Q: What does ωB97M-V/SMD//B3LYP-D4 give for the aqueous oxidation of the Si-Ge bond of SiH(GeH3)2-GeH3 (a cluster model of SiGe) by peracetic acid (3 further explicit waters, etchant at 1 mol/L, an alternative to the lowest path found, one-step oxidation) (remark: this method missed its lab check; ωB97M-V's barriers for Ge and SiGe are far above those from measured etch rates)?
A: The free energy of activation ΔG_act (25 °C, max. rise from reactants or any prior minimum) is 123.8 kJ mol⁻¹.

Q: What does transition-state theory on optB88-vdW//r2SCAN+rVV10 give for the reaction [C2H6N]* + MoCp2H2 → H* + [C2H6N]MoH(C5H5)2 (MoCp2H2 = bis(cyclopentadienyl)dihydridomolybdenum) at a full inhibitor layer of bis(dimethylamino)dimethylsilane (bound by SiMe2(NMe2)2 → SiC4H12N* + C2H6N*; 1.1 per nm²) on pristine (100) surface of TiN (1.78 nm² cell, gas at 10 Pa) (remark: not checked against measurements; from a constrained structure, not a true saddle; its electronic state is in doubt; the true top may be higher; with estimated vibrations)?
A: The log10 of the site-normalized net reaction rate in s⁻¹ at 150 °C, with competing channels neglected is -25.3, the log10 of the site-normalized net reaction rate in s⁻¹ at 250 °C, with competing channels neglected is -20.7 and the log10 of the site-normalized net reaction rate in s⁻¹ at 350 °C, with competing channels neglected is -17.5.

Q: What does RPBE + transition-state theory with r2SCAN vibrations give for Ru2Si [Pnma] (0.2 at.% excess Si) (remark: the same calculation in r2SCAN missed its lab check on diffusion in compounds; a lower path may exist)?
A: The E_a of Ru net-transport diffusivity (not tracer) at 300 °C, ∥ c is 2.16 eV, the base-10 logarithm of the net-transport diffusion coefficient of ruthenium along [001], as distinct from its tracer value, in cm²/s at 100 °C is -33.8, the base-10 logarithm of the net-transport diffusion coefficient of ruthenium along [001], as distinct from its tracer value, in cm²/s at 300 °C is -23.5 and the base-10 logarithm of the net-transport diffusion coefficient of ruthenium along [001], as distinct from its tracer value, in cm²/s at 400 °C is -20.7.

Q: What does LAK on r2SCAN geometries give for an O atom (bonded to 4 In; 2.80 Å from the defect) at interstitial H (charge -1; as a hydroxyl; nearest metals Ga at 2.4 Å, In at 2.6 Å, In at 2.7 Å, In at 2.8 Å and In at 3.2 Å) in amorphous 4:1:1 indium-gallium-zinc oxide (remark: such values missed their lab check; a learned potential made the glass; metals trap two of the electrons, and in HSE06 such forms are almost never as stable as charge +1; includes a lasting rearrangement of the glass)?
A: The oxygen-17 quadrupolar coupling C_Q is -2.58 MHz.

Q: What does r2SCAN+rVV10 give for WOCl4 adsorbed on bare RuAl(110) (coverage 1.00 per nm², intact) (remark: at best metastable, as a reacted form is lower in r2SCAN+rVV10)?
A: The total Bader charge summed over the adsorbate atoms, net of nuclear charge is -1.48 e and the Δφ upon adsorption is 0.59 eV.

Q: What does ωB97M-V/SMD//B3LYP-D4 give for the third transition state in the aqueous cleavage of the Si-Si bond of SiH2(OH)-Si(OH)3 (a cluster model of silicon) by OH⁻ (3 further explicit waters, etchant at 1 mol/L, associative path; at this point: H transfer)?
A: The net atomic charge of the silicon centre from intrinsic atomic orbitals is 1.35 e and the leaving-silicon IAO charge is 1.10 e.

Task: estimate the r2SCAN-D4//ωB97X-D3(BJ) result for the reaction TiF4(g) + SiH4(g) → Ti(SiH3)F3(g) + HF(g) (remark: not checked against measurements).
Answer: heat of reaction ΔH at 298 K 205.6 kJ mol⁻¹

Q: What does rev-vdW-DF2 give for the reaction cyclo[CH(SiH2)CHCHCHCH]* → cyclo[CH(SiH)CHCHCHCH]* + H* on Si-terminated MnP-type RhSi(011) (axes b < a < c) (remark: not checked against measurements)?
A: The reaction energy at infinite separation of the adsorbed species is 0.13 eV.

Q: What does RPBE ΔSCF on r2SCAN+rVV10 geometries give for a Cl atom (in Cl2Si; bonded to Si, and to Ir of the surface) of reacted Si2Cl6 (split into Cl2Si (on Ir and O), Cl3OSi (with O from the slab, on Ir) and Cl (on Ir)) on Ir(111)-(2×2) with 0.25 ML of O in fcc sites (coverage 0.98 per nm²) (remark: its lab check passed, but had no case like this; other products may be lower)?
A: The binding energy of the Cl 2p3/2 photoemission line (zero at the Fermi level, calibrated using one measured line) is 198.86 eV.

Q: What does RPBE ΔSCF on r2SCAN+rVV10 geometries give for a C atom (bonded to 3 H and Si; one of 2 alike) of intact adsorbed SiMe2(NMe2)2 on bare, unpassivated (110) NiAl (coverage 1.08 per nm²) (remark: not checked against measurements; the hole is probably overscreened in this small cell)?
A: The C 1s core-level shift relative to C bonded to 3 H and Si in gas-phase SiMe2(NMe2)2 after adding the work function of the adsorbate-free surface is 0.08 eV.

Task: estimate the r2SCAN-D4/SMD//B3LYP-D4 result for the aqueous oxidation of the Si-As bond of SiH2(OH)-AsH2 (a cluster model of arsenic-doped silicon) by H2O2 (3 further explicit waters, etchant at 1 mol/L, multistep oxidation) (remark: this method missed its lab check).
Answer: relative Gibbs energy of the pre-reactive complex (25 °C, separated reactants as zero) 18.7 kJ mol⁻¹, ΔG(separated reactants → intermediate adduct) at 25 °C 55.5 kJ mol⁻¹, Gibbs energy of the second transition state relative to the separated reactants (As-O forms, Si-As breaks, O-O breaks and 2 H transfers, 25 °C) 55.4 kJ/mol and relative free energy of the product complex (PC) at 25 °C, with the sum of the isolated reactants set to zero -362.2 kJ mol⁻¹

Task: estimate the LAK on r2SCAN geometries result for an In atom (neighbours O at 2.02, 2.08, 2.15, 2.16 and 2.24 Å; nearest metal Ga at 3.35 Å; 3.83 Å from the defect) at an O vacancy (charge +1; the missing O was bonded to 1 In and 2 Ga; nearest metals Ga at 1.5 Å, Ga at 2.1 Å, In at 2.2 Å, Ga at 3.4 Å and Ga at 3.4 Å) in amorphous indium gallium oxide with an atomic In:Ga ratio of 1:2 (remark: a learned potential made the glass; this form is never the stable one in HSE06).
Answer: site-projected s spin magnetisation (PAW sphere) -0.001 electrons, p-orbital spin population in the atom's PAW sphere -0.001 electrons and l = 2 spin population in the atom's PAW augmentation sphere 0.000 electrons

Task: estimate the PBEsol on HSE06 geometries result for a Zn monovacancy in wurtzite ZnO (charge -1, spin 1/2, about Cs symmetry, nucleus: Zn with 4 O at 1.96 to 1.98 Å, 4.82 Å from the atom with the most spin, mean of 2 alike).
Answer: integrated spin magnetization in the atom's Voronoi volume 0.003 electrons

Task: estimate the scalar-relativistic LDA result for a free pair of neutral calcium and bromine atoms (lowest electronic state found, relative to the separate atoms) (remark: not checked against measurements).
Answer: pair interaction energy at an interatomic distance of 1.2 Å 55.55 eV, pair interaction energy at an interatomic distance of 1.3 Å 37.76 eV, pair interaction energy at an interatomic distance of 1.4 Å 25.53 eV, pair interaction energy at an interatomic distance of 1.5 Å 16.50 eV, pair interaction energy at an interatomic distance of 1.6 Å 10.03 eV and pair interaction energy at an interatomic distance of 1.8 Å 2.072 eV

Q: What does ωB97M-V//ωB97X-D3(BJ) give for the electron-induced loss of a singly charged fluorine cation from gas-phase C6F14 leaving neutral CF3CF2CFCF2CF2CF3 and 2 free electrons (parent molecule: perfluorohexane)?
A: The 0 K thermochemical threshold energy is 22.26 eV.

Task: estimate the rev-vdW-DF2 result for Mo(110) with adsorbed MoI (remark: some starts fell apart, so it may be short-lived).
Answer: q_Bader(ads) -0.45 e, change in work function due to adsorption of one adsorbate per 1.12 nm² -0.50 eV and highest adsorbate normal-mode frequency (harmonic approximation) 231 cm-1